At the r²SCAN+rVV10 level, MoOF4 adsorbed on a full inhibitor layer of (dimethylamino)trimethylsilane (bound by SiMe3(NMe2) → SiC5H14N* + ½ H2; 2.0 per nm²) on clean Mo(110) surface (1.54 nm² cell) (remark: the inhibitors move aside, over an unknown barrier) shows a shortest distance from the molecule's O to the surface's Mo of 2.03 Å, a shortest distance from the molecule's Mo to the surface's Mo of 2.43 Å, a height of the precursor's Mo above the undisturbed layer's top heavy atom of -2.5 Å and a net Bader charge of the adsorbed molecule of -2.18 e.